{"compound": "monoclinic Ga4Ag2Zr3", "space_group": "C2/m", "method": "r2SCAN meta-GGA", "plasma energy [eV]": 3.31, "root-mean-square Fermi velocity [×10⁵ m/s]": 4.19, "figure of merit ρ0λ [×10⁻¹⁶ Ω m²]": 19.9, "min. plasma freq. [eV]": 2.69, "largest intraband plasma frequency [eV]": 4.26, "product of bulk resistivity and mean free path (ρ0λ) along the optimal axis [×10⁻¹⁶ Ω m²]": 13.8}
{"compound": "LaCu8Al4", "space_group": "I4/mmm", "method": "r2SCAN meta-GGA", "real permittivity ε′ at 633 nm": -7.5, "imaginary part of the relative permittivity at 633 nm": 15}
{"compound": "rhombohedral InNa2RbBr6", "space_group": "R3", "method": "r2SCAN+rVV10", "electron density-of-states effective mass [m0]": 0.72, "effective density of states at the conduction band edge at 300 K [cm^-3]": 1.5e+19, "energy offset of the second conduction band from the first [eV]": 2.57, "hole effective mass mp* [m0]": 11, "density-of-states mass md* for holes [m0]": 18, "effective density of states for holes at T = 300 K [cm^-3]": 1.9e+21}
{"compound": "CsV2Br8", "space_group": "P-1", "method": "r2SCAN+U+rVV10", "magnetization M [μ_B/atom]": 0.27}